Relaxed structures from a DFT study of the etch step (*N)SiF3 + H2O(g) → *NH + SiF3(OH)(g) (H2O breaking the last Si-N back bond; once the site has reacted with 2 HF) on amorphous Si3N4 with 4.3 NH2 and 4.3 NH per nm²

They can include metastable forms, forms that only their symmetry keeps from distorting, and reference structures, such as a clean host or a free molecule. Many lattices were held, and may come from another functional. Learned potentials proposed many of the starting structures, and made any amorphous part.

A slab (3 F, 28 H, 45 N and 31 Si atoms), relaxed in r2SCAN+rVV10 with the first 39 atoms held:
107
Lattice="10.7284 0 0 0.5929 10.8538 0 0 0 22.5" pbc="T T F"
H 2.188 4.547 6
H 5.754 2.33 6.18
H 10.494 4.261 6.169
H 3.997 7.335 6.398
H 6.981 8.052 6.418
H 3.483 2.948 6.589
H 6.258 10.457 6.727
H 5.228 4.859 6.786
Si 1.007 4.577 6.898
H 1.956 8.568 7.009
H 10.335 1.802 7.179
N 3.734 6.919 7.282
Si 5.192 1.868 7.478
N 3.711 2.662 7.536
N 8.811 6.255 7.483
H 2.967 10.382 7.474
N 5.474 0.144 7.553
H 8.732 0.884 7.606
H 11.187 8.916 7.608
N 0.959 6.191 7.706
Si 7.428 7.49 7.714
N 8.138 0.096 7.828
Si 4.791 5.75 7.882
Si 2.231 7.385 7.867
N 10.335 8.554 8.019
N 1.193 3.546 8.275
Si 10.277 6.88 8.401
N 3.258 10.443 8.433
Si 10.619 2.415 8.501
N 6.178 6.616 8.522
Si 6.697 0.455 8.707
N 6.376 2.136 8.839
Si 2.889 3.427 8.774
Si 9.291 9.658 8.783
Si 8.696 4.95 8.914
N 7.897 8.588 8.904
N 9.094 3.269 8.985
N 3.942 4.813 9.137
N 2.371 7.853 9.543
Si 2.24 0.794 9.611
N 0.53 1.147 9.565
Si 3.464 9.259 9.64
Si 7.522 3.033 9.781
N 9.793 5.95 9.779
N 7.259 4.74 9.877
N 3.085 2.245 10.009
N 4.963 8.64 9.998
Si 6.622 8.937 10.02
Si 6.393 6.191 10.211
N 9.641 10.548 10.285
N 7.077 10.55 10.362
Si 3.929 5.034 10.837
N 3.351 10.559 10.82
Si 10.516 0.267 10.908
Si 1.995 7.062 11.101
N 6.891 7.63 11.145
N 4.991 6.237 11.238
N 8.029 2.489 11.332
N 2.327 5.334 11.308
Si 10.056 5.746 11.439
Si 8.425 10.39 11.486
N 4.635 3.702 11.626
Si 4.77 7.92 11.631
N 0.908 9.668 11.628
Si 3.573 2.409 11.667
N 0.391 7.054 11.67
N 10.567 4.136 11.842
H 7.23 2.424 11.957
N 3.045 8.004 12.156
N 8.903 8.82 12.224
N 10.487 1.359 12.274
Si 9.504 2.802 12.26
Si 10.565 8.529 12.346
Si 4.137 10.592 12.343
Si 1.465 4.29 12.437
H 5.105 3.989 12.476
N 8.736 6.043 12.489
Si 7.87 7.494 12.542
N 4.425 1.184 12.552
N 2.157 2.694 12.6
N 5.162 9.256 12.71
H 6.109 9.606 12.835
Si 2.011 9.272 12.904
N 7.546 0.264 13.008
H 8.589 5.336 13.198
H 7.724 1.221 13.278
Si 1.203 1.394 13.272
N 2.756 10.743 13.397
H 8.493 10.524 13.746
N 8.838 3.033 13.831
N 0.716 8.658 13.863
H 7.925 3.417 14.008
N 1.491 5.102 13.957
N 6.985 7.427 14.001
Si 4.895 1.542 14.125
F 5.988 2.695 14.128
H 2.274 5.726 14.11
H 6.261 8.088 14.244
H 0.805 7.842 14.456
H 9.472 3.131 14.612
N 0.691 1.906 14.839
H 1.339 4.525 14.775
H 7.465 7.09 14.823
F 5.437 0.314 14.943
F 3.768 2.15 15.062
H 10.712 1.304 15.249
H 1.461 1.98 15.495

A slab (3 F, 30 H, 45 N, 1 O and 31 Si atoms), relaxed in r2SCAN+rVV10 with the first 39 atoms held:
110
Lattice="10.7284 0 0 0.5929 10.8538 0 0 0 22.5" pbc="T T F"
H 2.188 4.547 6
H 5.754 2.33 6.18
H 10.494 4.261 6.169
H 3.997 7.335 6.398
H 6.981 8.052 6.418
H 3.483 2.948 6.589
H 6.258 10.457 6.727
H 5.228 4.859 6.786
Si 1.007 4.577 6.898
H 1.956 8.568 7.009
H 10.335 1.802 7.179
N 3.734 6.919 7.282
Si 5.192 1.868 7.478
N 3.711 2.662 7.536
N 8.811 6.255 7.483
H 2.967 10.382 7.474
N 5.474 0.144 7.553
H 8.732 0.884 7.606
H 11.187 8.916 7.608
N 0.959 6.191 7.706
Si 7.428 7.49 7.714
N 8.138 0.096 7.828
Si 4.791 5.75 7.882
Si 2.231 7.385 7.867
N 10.335 8.554 8.019
N 1.193 3.546 8.275
Si 10.277 6.88 8.401
N 3.258 10.443 8.433
Si 10.619 2.415 8.501
N 6.178 6.616 8.522
Si 6.697 0.455 8.707
N 6.376 2.136 8.839
Si 2.889 3.427 8.774
Si 9.291 9.658 8.783
Si 8.696 4.95 8.914
N 7.897 8.588 8.904
N 9.094 3.269 8.985
N 3.942 4.813 9.137
N 2.371 7.853 9.543
Si 2.238 0.795 9.613
N 0.525 1.15 9.576
Si 3.457 9.261 9.64
Si 7.523 3.037 9.787
N 9.797 5.945 9.78
N 7.253 4.743 9.868
N 3.092 2.244 10.008
N 4.956 8.641 9.994
Si 6.611 8.931 10.008
Si 6.393 6.194 10.21
N 9.628 10.55 10.294
N 7.064 10.542 10.35
Si 3.932 5.037 10.841
N 3.343 10.56 10.821
Si 10.501 0.277 10.92
Si 1.989 7.065 11.103
N 6.912 7.63 11.13
N 4.99 6.252 11.229
N 2.329 5.344 11.307
N 8.012 2.577 11.381
Si 10.052 5.756 11.446
Si 8.401 10.352 11.477
Si 4.745 7.929 11.625
Si 3.574 2.424 11.668
N 4.633 3.719 11.66
N 11.111 7.068 11.662
N 0.894 9.685 11.651
N 10.581 4.162 11.875
H 7.245 2.86 11.995
N 3.034 8.018 12.149
N 10.454 1.371 12.289
Si 9.506 2.842 12.281
N 8.903 8.828 12.271
Si 4.126 10.597 12.343
Si 10.568 8.53 12.367
Si 1.481 4.309 12.452
N 8.733 6.042 12.497
Si 7.871 7.487 12.531
N 4.413 1.19 12.562
N 2.149 2.696 12.589
H 4.926 4.081 12.575
N 5.158 9.261 12.701
H 6.105 9.623 12.799
N 7.414 0.26 12.946
Si 2.008 9.276 12.913
H 7.243 1.247 12.958
H 8.529 5.279 13.145
Si 1.192 1.407 13.27
N 2.748 10.753 13.401
H 8.544 10.81 13.746
N 8.885 3.302 13.834
N 0.729 8.634 13.877
N 1.548 5.123 13.971
N 6.939 7.392 13.992
Si 4.855 1.519 14.147
H 5.611 5.953 14.074
F 6.081 2.531 14.214
O 4.916 5.27 14.207
H 2.473 5.501 14.169
H 6.307 8.151 14.227
H 8.135 2.771 14.253
H 0.856 7.781 14.412
H 9.623 3.414 14.521
N 0.706 1.928 14.844
H 1.264 4.552 14.759
H 7.503 7.163 14.804
F 5.262 0.247 14.979
H 5.187 4.791 14.997
F 3.78 2.255 15.052
H 10.722 1.347 15.271
H 1.487 1.995 15.488

A slab (3 F, 30 H, 45 N, 1 O and 31 Si atoms), relaxed in r2SCAN+rVV10 with the first 39 atoms held:
110
Lattice="10.7284 0 0 0.5929 10.8538 0 0 0 22.5" pbc="T T F"
H 2.188 4.547 6
H 5.754 2.33 6.18
H 10.494 4.261 6.169
H 3.997 7.335 6.398
H 6.981 8.052 6.418
H 3.483 2.948 6.589
H 6.258 10.457 6.727
H 5.228 4.859 6.786
Si 1.007 4.577 6.898
H 1.956 8.568 7.009
H 10.335 1.802 7.179
N 3.734 6.919 7.282
Si 5.192 1.868 7.478
N 3.711 2.662 7.536
N 8.811 6.255 7.483
H 2.967 10.382 7.474
N 5.474 0.144 7.553
H 8.732 0.884 7.606
H 11.187 8.916 7.608
N 0.959 6.191 7.706
Si 7.428 7.49 7.714
N 8.138 0.096 7.828
Si 4.791 5.75 7.882
Si 2.231 7.385 7.867
N 10.335 8.554 8.019
N 1.193 3.546 8.275
Si 10.277 6.88 8.401
N 3.258 10.443 8.433
Si 10.619 2.415 8.501
N 6.178 6.616 8.522
Si 6.697 0.455 8.707
N 6.376 2.136 8.839
Si 2.889 3.427 8.774
Si 9.291 9.658 8.783
Si 8.696 4.95 8.914
N 7.897 8.588 8.904
N 9.094 3.269 8.985
N 3.942 4.813 9.137
N 2.371 7.853 9.543
Si 2.244 0.8 9.615
N 0.529 1.153 9.577
Si 3.457 9.261 9.638
Si 7.522 3.035 9.786
N 9.797 5.946 9.781
N 7.256 4.742 9.874
N 3.096 2.247 10.015
N 4.954 8.638 9.985
Si 6.608 8.933 10.004
Si 6.39 6.192 10.211
N 7.063 10.544 10.345
N 9.63 10.561 10.286
Si 3.933 5.028 10.842
N 3.351 10.562 10.819
Si 10.505 0.276 10.914
Si 1.993 7.057 11.098
N 6.896 7.635 11.137
N 4.984 6.249 11.226
N 2.324 5.334 11.3
N 8.011 2.552 11.371
Si 10.05 5.755 11.447
Si 8.403 10.357 11.466
Si 4.752 7.927 11.618
N 0.906 9.678 11.629
Si 3.581 2.424 11.685
N 4.634 3.717 11.662
N 0.391 7.057 11.67
N 10.567 4.157 11.878
H 7.242 2.807 11.994
N 3.037 8.007 12.152
N 8.92 8.83 12.232
N 10.447 1.36 12.291
Si 9.499 2.83 12.276
Si 10.576 8.531 12.348
Si 4.131 10.6 12.342
Si 1.476 4.299 12.447
H 5.055 4.062 12.539
N 8.735 6.06 12.499
Si 7.879 7.511 12.525
N 4.412 1.193 12.594
N 2.139 2.689 12.587
N 5.156 9.26 12.689
H 6.103 9.621 12.797
N 7.39 0.227 12.944
Si 2.012 9.278 12.903
H 7.135 1.193 12.983
H 8.489 5.292 13.12
Si 1.186 1.401 13.272
N 2.747 10.751 13.395
H 8.518 10.787 13.749
N 8.849 3.274 13.833
N 0.721 8.656 13.864
N 1.548 5.099 13.973
H 6.115 5.794 13.982
N 6.981 7.468 14.002
O 5.828 4.856 14.055
H 2.345 5.714 14.09
Si 4.789 1.445 14.218
H 6.277 8.172 14.194
H 8.267 2.586 14.296
H 6.638 4.372 14.26
F 6.133 2.268 14.408
H 0.822 7.83 14.443
H 9.591 3.522 14.481
N 0.7 1.92 14.844
H 1.477 4.491 14.781
H 7.549 7.318 14.829
F 5.025 0.102 15.006
F 3.733 2.256 15.066
H 10.686 1.368 15.259
H 1.47 1.961 15.502

A slab (3 F, 30 H, 45 N, 1 O and 31 Si atoms), relaxed in r2SCAN+rVV10 with the first 39 atoms held:
110
Lattice="10.7284 0 0 0.5929 10.8538 0 0 0 22.5" pbc="T T F"
H 2.188 4.547 6
H 5.754 2.33 6.18
H 10.494 4.261 6.169
H 3.997 7.335 6.398
H 6.981 8.052 6.418
H 3.483 2.948 6.589
H 6.258 10.457 6.727
H 5.228 4.859 6.786
Si 1.007 4.577 6.898
H 1.956 8.568 7.009
H 10.335 1.802 7.179
N 3.734 6.919 7.282
Si 5.192 1.868 7.478
N 3.711 2.662 7.536
N 8.811 6.255 7.483
H 2.967 10.382 7.474
N 5.474 0.144 7.553
H 8.732 0.884 7.606
H 11.187 8.916 7.608
N 0.959 6.191 7.706
Si 7.428 7.49 7.714
N 8.138 0.096 7.828
Si 4.791 5.75 7.882
Si 2.231 7.385 7.867
N 10.335 8.554 8.019
N 1.193 3.546 8.275
Si 10.277 6.88 8.401
N 3.258 10.443 8.433
Si 10.619 2.415 8.501
N 6.178 6.616 8.522
Si 6.697 0.455 8.707
N 6.376 2.136 8.839
Si 2.889 3.427 8.774
Si 9.291 9.658 8.783
Si 8.696 4.95 8.914
N 7.897 8.588 8.904
N 9.094 3.269 8.985
N 3.942 4.813 9.137
N 2.371 7.853 9.543
Si 2.24 0.794 9.612
N 0.528 1.152 9.574
Si 3.466 9.258 9.639
Si 7.521 3.035 9.781
N 9.792 5.951 9.78
N 7.255 4.741 9.869
N 3.086 2.243 10.01
N 4.957 8.616 9.996
Si 6.614 8.928 10.016
Si 6.41 6.2 10.214
N 7.057 10.546 10.344
N 9.625 10.573 10.282
Si 3.936 5.029 10.845
N 3.361 10.561 10.816
Si 10.501 0.277 10.91
Si 1.985 7.06 11.098
N 6.928 7.63 11.139
N 2.325 5.337 11.298
N 5.016 6.228 11.272
N 8.009 2.539 11.361
Si 10.035 5.758 11.443
Si 8.397 10.38 11.465
N 4.619 3.695 11.643
Si 4.754 7.924 11.638
N 0.915 9.675 11.609
Si 3.561 2.409 11.679
N 11.113 7.055 11.684
N 10.557 4.162 11.882
H 7.229 2.751 11.985
N 3.034 7.999 12.154
N 8.925 8.864 12.226
N 10.44 1.36 12.288
Si 9.491 2.83 12.273
Si 10.574 8.545 12.344
Si 4.137 10.6 12.342
Si 1.471 4.301 12.446
H 5.055 3.964 12.53
N 8.685 6.042 12.463
N 4.407 1.198 12.601
N 2.127 2.69 12.587
Si 7.903 7.544 12.56
N 5.148 9.26 12.692
Si 2.013 9.283 12.896
H 6.094 9.588 12.863
N 7.375 0.233 12.952
H 7.098 1.192 13.015
H 6.145 5.421 13.041
Si 1.177 1.398 13.273
H 8.725 5.471 13.301
N 2.746 10.756 13.387
H 8.514 10.791 13.75
N 8.828 3.257 13.833
H 7.018 4.385 13.796
O 6.15 4.834 13.812
N 0.714 8.691 13.856
N 1.545 5.092 13.973
H 2.232 5.829 14.064
N 7.202 7.617 14.105
Si 4.771 1.443 14.231
H 8.279 2.543 14.301
F 6.11 2.263 14.443
H 9.565 3.525 14.48
H 6.781 6.784 14.498
H 0.776 7.912 14.499
H 6.748 8.445 14.458
N 0.684 1.912 14.842
H 1.557 4.498 14.791
F 4.996 0.094 15.013
F 3.705 2.256 15.068
H 10.667 1.361 15.251
H 1.449 1.951 15.508

A slab (3 F, 30 H, 45 N, 1 O and 31 Si atoms), relaxed in r2SCAN+rVV10 with the first 39 atoms held:
110
Lattice="10.7284 0 0 0.5929 10.8538 0 0 0 22.5" pbc="T T F"
H 2.188 4.547 6
H 5.754 2.33 6.18
H 10.494 4.261 6.169
H 3.997 7.335 6.398
H 6.981 8.052 6.418
H 3.483 2.948 6.589
H 6.258 10.457 6.727
H 5.228 4.859 6.786
Si 1.007 4.577 6.898
H 1.956 8.568 7.009
H 10.335 1.802 7.179
N 3.734 6.919 7.282
Si 5.192 1.868 7.478
N 3.711 2.662 7.536
N 8.811 6.255 7.483
H 2.967 10.382 7.474
N 5.474 0.144 7.553
H 8.732 0.884 7.606
H 11.187 8.916 7.608
N 0.959 6.191 7.706
Si 7.428 7.49 7.714
N 8.138 0.096 7.828
Si 4.791 5.75 7.882
Si 2.231 7.385 7.867
N 10.335 8.554 8.019
N 1.193 3.546 8.275
Si 10.277 6.88 8.401
N 3.258 10.443 8.433
Si 10.619 2.415 8.501
N 6.178 6.616 8.522
Si 6.697 0.455 8.707
N 6.376 2.136 8.839
Si 2.889 3.427 8.774
Si 9.291 9.658 8.783
Si 8.696 4.95 8.914
N 7.897 8.588 8.904
N 9.094 3.269 8.985
N 3.942 4.813 9.137
N 2.371 7.853 9.543
Si 2.238 0.796 9.614
N 0.525 1.15 9.576
Si 3.456 9.261 9.64
Si 7.523 3.037 9.788
N 9.797 5.945 9.779
N 7.253 4.743 9.867
N 3.092 2.244 10.008
N 4.956 8.641 9.993
Si 6.61 8.932 10.007
Si 6.393 6.194 10.21
N 7.064 10.542 10.35
N 9.628 10.551 10.294
Si 3.932 5.037 10.841
N 3.343 10.56 10.82
Si 10.501 0.278 10.921
Si 1.99 7.065 11.103
N 6.909 7.631 11.131
N 4.99 6.252 11.229
N 2.33 5.345 11.309
N 8.012 2.581 11.383
Si 10.054 5.756 11.446
Si 8.401 10.352 11.477
Si 4.747 7.929 11.624
Si 3.575 2.424 11.669
N 4.634 3.72 11.662
N 11.112 7.069 11.661
N 0.894 9.685 11.651
N 10.583 4.163 11.875
H 7.246 2.871 11.996
N 3.035 8.018 12.149
N 10.455 1.372 12.289
Si 9.508 2.844 12.282
N 8.904 8.829 12.27
Si 4.128 10.597 12.343
Si 10.568 8.53 12.367
Si 1.482 4.309 12.453
N 8.734 6.043 12.497
Si 7.871 7.487 12.531
N 4.414 1.191 12.562
N 2.15 2.697 12.591
H 4.927 4.083 12.577
N 5.158 9.26 12.701
H 6.105 9.622 12.801
N 7.412 0.263 12.944
H 7.247 1.251 12.95
Si 2.009 9.277 12.913
H 8.532 5.281 13.146
Si 1.193 1.408 13.271
N 2.749 10.753 13.4
H 8.544 10.816 13.745
N 8.888 3.305 13.834
N 0.73 8.635 13.876
N 1.549 5.124 13.972
N 6.941 7.393 13.994
Si 4.859 1.515 14.147
H 5.617 5.956 14.078
F 6.087 2.525 14.219
O 4.925 5.269 14.21
H 2.471 5.506 14.171
H 6.309 8.152 14.227
H 8.136 2.776 14.252
H 0.856 7.781 14.411
H 9.626 3.411 14.523
N 0.708 1.929 14.845
H 1.265 4.552 14.761
H 7.509 7.17 14.805
F 5.263 0.238 14.973
H 5.206 4.78 14.989
F 3.787 2.253 15.053
H 10.728 1.345 15.276
H 1.49 2.003 15.488

A slab (29 H, 45 N and 30 Si atoms), relaxed in r2SCAN+rVV10 with the first 39 atoms held:
104
Lattice="10.7284 0 0 0.5929 10.8538 0 0 0 22.5" pbc="T T F"
H 2.188 4.547 6
H 5.754 2.33 6.18
H 10.494 4.261 6.169
H 3.997 7.335 6.398
H 6.981 8.052 6.418
H 3.483 2.948 6.589
H 6.258 10.457 6.727
H 5.228 4.859 6.786
Si 1.007 4.577 6.898
H 1.956 8.568 7.009
H 10.335 1.802 7.179
N 3.734 6.919 7.282
Si 5.192 1.868 7.478
N 3.711 2.662 7.536
N 8.811 6.255 7.483
H 2.967 10.382 7.474
N 5.474 0.144 7.553
H 8.732 0.884 7.606
H 11.187 8.916 7.608
N 0.959 6.191 7.706
Si 7.428 7.49 7.714
N 8.138 0.096 7.828
Si 4.791 5.75 7.882
Si 2.231 7.385 7.867
N 10.335 8.554 8.019
N 1.193 3.546 8.275
Si 10.277 6.88 8.401
N 3.258 10.443 8.433
Si 10.619 2.415 8.501
N 6.178 6.616 8.522
Si 6.697 0.455 8.707
N 6.376 2.136 8.839
Si 2.889 3.427 8.774
Si 9.291 9.658 8.783
Si 8.696 4.95 8.914
N 7.897 8.588 8.904
N 9.094 3.269 8.985
N 3.942 4.813 9.137
N 2.371 7.853 9.543
Si 2.24 0.791 9.623
N 0.523 1.146 9.573
Si 3.454 9.26 9.639
Si 7.526 3.032 9.788
N 9.8 5.947 9.782
N 7.26 4.739 9.879
N 3.064 2.257 10.012
N 4.957 8.643 10.006
Si 6.616 8.919 10.016
Si 6.396 6.189 10.212
N 9.644 10.537 10.295
N 7.072 10.533 10.373
Si 3.937 5.037 10.837
N 3.306 10.528 10.827
Si 10.519 0.272 10.916
Si 1.988 7.064 11.102
N 6.92 7.618 11.13
N 4.992 6.248 11.237
N 8.077 2.478 11.311
N 2.333 5.34 11.307
Si 10.061 5.749 11.446
Si 8.431 10.354 11.476
N 4.655 3.712 11.617
Si 4.741 7.921 11.63
Si 3.607 2.409 11.668
N 0.388 7.061 11.686
N 0.891 9.674 11.652
N 10.597 4.144 11.852
H 7.349 2.197 11.966
H 5.435 1.062 12.101
Si 9.524 2.833 12.245
N 3.032 8.001 12.163
N 10.483 1.361 12.3
N 8.893 8.82 12.27
Si 4.153 10.612 12.344
N 4.474 1.162 12.416
Si 1.499 4.29 12.446
Si 10.564 8.529 12.38
H 5.103 3.973 12.487
N 8.75 6.031 12.504
Si 7.867 7.465 12.542
N 2.191 2.69 12.621
N 5.146 9.239 12.725
H 6.101 9.553 12.842
N 7.505 0.416 12.938
Si 2.02 9.292 12.903
H 8.526 5.257 13.129
H 8.365 0.835 13.291
Si 1.226 1.402 13.279
N 2.775 10.763 13.396
H 7.868 10.586 13.659
N 8.828 3.248 13.781
N 0.734 8.676 13.883
N 1.543 5.108 13.961
N 6.961 7.4 13.986
H 7.981 2.787 14.085
H 2.244 5.83 14.065
H 6.169 7.982 14.212
H 9.487 3.313 14.549
H 0.83 7.872 14.493
N 0.717 1.926 14.85
H 1.458 4.555 14.802
H 7.372 6.965 14.798
H 10.745 1.325 15.272
H 1.489 1.998 15.505

A slab (29 H, 45 N and 30 Si atoms), relaxed in r2SCAN+rVV10 with the first 39 atoms held:
104
Lattice="10.7284 0 0 0.5929 10.8538 0 0 0 22.5" pbc="T T F"
H 2.188 4.547 6
H 5.754 2.33 6.18
H 10.494 4.26 6.169
H 3.997 7.335 6.398
H 6.981 8.052 6.418
H 3.483 2.948 6.589
H 6.258 10.457 6.727
H 5.228 4.858 6.786
Si 1.007 4.578 6.898
H 1.956 8.568 7.009
H 10.335 1.802 7.178
N 3.734 6.919 7.282
Si 5.192 1.868 7.478
N 3.711 2.662 7.536
N 8.811 6.255 7.483
H 2.967 10.382 7.474
N 5.474 0.144 7.553
H 8.732 0.884 7.606
H 11.187 8.916 7.608
N 0.959 6.191 7.706
Si 7.428 7.49 7.714
N 8.138 0.096 7.828
Si 4.791 5.75 7.882
Si 2.231 7.385 7.867
N 10.335 8.554 8.019
N 1.193 3.546 8.276
Si 10.277 6.88 8.401
N 3.258 10.443 8.433
Si 10.619 2.415 8.501
N 6.178 6.616 8.522
Si 6.696 0.455 8.708
N 6.376 2.136 8.84
Si 2.89 3.427 8.774
Si 9.291 9.658 8.783
Si 8.696 4.95 8.914
N 7.897 8.588 8.904
N 9.094 3.269 8.985
N 3.942 4.813 9.137
N 2.371 7.853 9.543
Si 2.226 0.785 9.62
N 0.51 1.135 9.566
Si 3.455 9.256 9.635
Si 7.53 3.033 9.786
N 9.805 5.942 9.784
N 7.26 4.74 9.88
N 3.05 2.255 10.006
N 4.959 8.642 10.003
Si 6.614 8.926 10.014
Si 6.404 6.197 10.215
N 9.622 10.532 10.312
N 7.061 10.548 10.362
Si 3.941 5.045 10.836
N 3.299 10.519 10.819
Si 10.508 0.259 10.917
Si 1.992 7.063 11.105
N 6.93 7.632 11.134
N 5.001 6.251 11.238
N 8.056 2.484 11.33
N 2.337 5.337 11.312
Si 10.062 5.741 11.454
Si 8.4 10.346 11.508
H 5.263 0.917 11.577
Si 3.602 2.412 11.649
N 4.655 3.715 11.611
Si 4.753 7.925 11.636
N 0.394 7.052 11.695
N 0.904 9.669 11.65
N 10.594 4.136 11.878
H 7.291 2.52 11.998
N 3.042 7.999 12.162
N 4.536 1.136 12.276
N 10.5 1.354 12.287
Si 9.524 2.802 12.263
N 8.923 8.829 12.297
Si 4.158 10.607 12.324
Si 10.585 8.526 12.388
H 5.077 3.978 12.495
Si 1.504 4.288 12.457
N 8.746 6.036 12.505
N 2.215 2.687 12.635
Si 7.878 7.484 12.552
N 5.159 9.248 12.716
H 6.11 9.587 12.84
Si 2.039 9.295 12.9
N 7.34 0.244 12.966
H 6.609 0.93 13.086
H 8.476 5.259 13.106
Si 1.232 1.399 13.274
N 2.802 10.772 13.392
N 8.826 3.216 13.799
H 8.23 10.657 13.822
N 0.762 8.678 13.888
N 1.553 5.1 13.976
N 6.958 7.397 13.987
H 2.267 5.809 14.083
H 8.211 2.513 14.193
H 6.21 8.028 14.23
H 9.523 3.451 14.498
H 0.865 7.876 14.497
N 0.723 1.91 14.845
H 1.482 4.528 14.807
H 7.373 6.958 14.794
H 10.684 1.364 15.224
H 1.472 1.905 15.529

A slab (3 F, 30 H, 45 N, 1 O and 31 Si atoms), relaxed in r2SCAN+rVV10 with the first 39 atoms held:
110
Lattice="10.7284 0 0 0.5929 10.8538 0 0 0 22.5" pbc="T T F"
H 2.188 4.547 6
H 5.754 2.33 6.18
H 10.494 4.261 6.169
H 3.997 7.335 6.398
H 6.981 8.052 6.418
H 3.483 2.948 6.589
H 6.258 10.457 6.727
H 5.228 4.859 6.786
Si 1.007 4.577 6.898
H 1.956 8.568 7.009
H 10.335 1.802 7.179
N 3.734 6.919 7.282
Si 5.192 1.868 7.478
N 3.711 2.662 7.536
N 8.811 6.255 7.483
H 2.967 10.382 7.474
N 5.474 0.144 7.553
H 8.732 0.884 7.606
H 11.187 8.916 7.608
N 0.959 6.191 7.706
Si 7.428 7.49 7.714
N 8.138 0.096 7.828
Si 4.791 5.75 7.882
Si 2.231 7.385 7.867
N 10.335 8.554 8.019
N 1.193 3.546 8.275
Si 10.277 6.88 8.401
N 3.258 10.443 8.433
Si 10.619 2.415 8.501
N 6.178 6.616 8.522
Si 6.697 0.455 8.707
N 6.376 2.136 8.839
Si 2.889 3.427 8.774
Si 9.291 9.658 8.783
Si 8.696 4.95 8.914
N 7.897 8.588 8.904
N 9.094 3.269 8.985
N 3.942 4.813 9.137
N 2.371 7.853 9.543
Si 2.244 0.8 9.614
N 0.53 1.154 9.577
Si 3.456 9.261 9.638
Si 7.521 3.036 9.786
N 9.796 5.946 9.78
N 7.256 4.743 9.873
N 3.096 2.247 10.015
N 4.955 8.639 9.985
Si 6.608 8.934 10.004
Si 6.391 6.193 10.211
N 7.064 10.544 10.345
N 9.63 10.561 10.286
Si 3.934 5.028 10.843
N 3.35 10.562 10.819
Si 10.505 0.277 10.914
Si 1.995 7.058 11.1
N 6.897 7.636 11.138
N 4.985 6.25 11.226
N 2.328 5.335 11.307
N 8.009 2.556 11.373
Si 10.05 5.756 11.447
Si 8.403 10.357 11.466
Si 4.753 7.928 11.618
N 0.906 9.681 11.631
Si 3.582 2.424 11.684
N 4.637 3.716 11.661
N 0.39 7.06 11.664
N 10.566 4.158 11.88
H 7.24 2.817 11.994
N 3.039 8.009 12.15
N 8.921 8.832 12.234
N 10.448 1.363 12.29
Si 9.498 2.832 12.277
Si 10.577 8.531 12.348
Si 4.13 10.6 12.342
Si 1.474 4.3 12.448
H 5.051 4.064 12.54
N 8.735 6.061 12.501
Si 7.88 7.512 12.526
N 4.412 1.192 12.592
N 2.141 2.691 12.586
N 5.158 9.261 12.69
H 6.104 9.625 12.794
N 7.389 0.23 12.942
Si 2.012 9.277 12.904
H 7.144 1.199 12.976
H 8.495 5.293 13.125
Si 1.188 1.403 13.271
N 2.746 10.752 13.396
H 8.518 10.792 13.748
N 8.849 3.273 13.835
N 0.724 8.649 13.864
N 1.525 5.102 13.975
H 6.087 5.815 13.981
N 6.981 7.471 14.002
O 5.787 4.882 14.062
Si 4.796 1.447 14.213
H 2.388 5.606 14.152
H 6.285 8.183 14.195
H 8.24 2.599 14.283
H 6.584 4.394 14.301
F 6.13 2.289 14.393
H 0.833 7.811 14.424
H 9.593 3.487 14.493
N 0.701 1.926 14.843
H 1.337 4.498 14.767
H 7.547 7.315 14.829
F 5.052 0.109 15.004
F 3.737 2.249 15.067
H 10.703 1.359 15.266
H 1.476 1.985 15.494
